Calculated properties

compound  symmetry  case  theory  remark  result
Hf2Co3Al(10-10) slab  P63/mmc  4.3 Å film  SevenNet-l3i5 (machine-learned potential)  -  surface energy per unit area 2.21 J/m2
Ir2Ni  Pnma  (001) surface, 7.9 Å film  PET-OMat-S (machine-learned potential)  -  surface energy per unit area 2.32 J/m2
AgCuSb  P4/nmm  (001) surface, 12.6 Å film  HISS  -  calculated electronic band gap 0.00 eV
LiSr2CuO4  P4/mmm  neutral copper-on-lithium antisite defect, 32-atom cell  PBEsol+U  doubtful  net spin magnetic moment per cell 0.223 μB; maximum spin magnetic moment on a single atom 0.196 μB
MgCdSeTe  R3m  (11-20) surface, 8.8 Å film  PBEsol  -  CBM depth below vacuum 3.76 eV
NbW2S4Te2  Cm  -  rVV10  -  ΔEf -0.68 eV atom⁻¹
FeCo2Pt(110) slab  P4mm  3.7 Å film  PBEsol+DMFT  -  calculated electronic band gap 0.00 eV
In4GaB3Sb8  P3m1  -  MS-B86bl  doubtful: the cell isn't fully relaxed  calculated electronic band gap 0.00 eV
La2CuAl6Si4  R-3m  Sr substituting for La, 1 in 8  r2SCAN  -  substitution energy 0.58 eV
La6PtZn5  C2/m  -  PBEsol  -  DOS near EF (about ±0.4 eV) 0.862 states/eV per atom
ordered PtS1.5Se0.5  P2/m  2D sheet, 1 layer  rMS-RPBEl  -  CBM depth below vacuum 4.17 eV
Hf4NbZn5(101) slab  P4/mmm  13.0 Å film  r²SCAN+SOC  -  DOS near EF (about ±0.2 eV) 0.697 states/eV per atom
Cs2TlMnCl6  Fm-3m  (110) surface, 14.9 Å film  r2SCAN  -  ⟨dNN⟩ 2.685 Å; height difference between the highest and lowest nuclei in the film 14.28 Å; shortest interatomic distance d_min 2.271 Å
ZrCd3  Pm-3m  neutral cadmium vacancy defect, 32-atom cell  LDA  -  DOS near EF (about ±0.4 eV) 0.817 states/eV per atom
MgZr5Zn4  P4/mmm  -  r2SCAN  -  DOS near EF (about ±0.2 eV) 0.369 states/eV per atom
Pd3V2S8  P-3m1  2D sheet, 1 layer  HSE06+D3  -  ⟨dNN⟩ 2.159 Å; out-of-plane distance between the outermost atoms 8.013 Å; length of lattice vector a 7.104 Å
Au5Cu7  C2/m  neutral Cu vacancy (site 3 of 4), 36-atom cell, Cu-rich  r²SCAN+D3(BJ)-ATM+SOC  doubtful: it includes the strain energy of another functional's geometry  E_form 0.94 eV
Ta2Co3Si(10-10) slab  P63/mmc  12.5 Å film  r²SCAN+rVV10  doubtful: it includes the strain energy of another functional's geometry  surface energy per unit area 3.61 J/m2
ordered AlTeCl0.5I0.5  Cm  mercury substituting for aluminum (next to 1 Cl), 1 in 12  rVV10  doubtful  substitution energy 2.68 eV
SrTiO3(11-20) slab  R-3  8.0 Å film  r²SCAN+D3(BJ)-ATM+SOC  doubtful: it includes the strain energy of another functional's geometry  surface energy per unit area 0.84 J/m2
Cu4CrSe4  I-42m  indium substituting for chromium, 1 in 4  PET-OMat-S (machine-learned potential)  -  substitution energy 0.65 eV
Zn2InSb2(11-20) slab  P-3m1  6.5 Å film  r²SCAN+SOC  -  DOS near EF (about ±0.2 eV) 0.351 states/eV per atom
MgBeCd2Te4(010) slab  Cm  11.0 Å film  r2SCAN  -  calculated electronic band gap 2.27 eV
Zn2In3  -  (100) surface slab, about 11 Å thick, with Mg for the outermost In  LDA  -  E_vac − EF 4.04 eV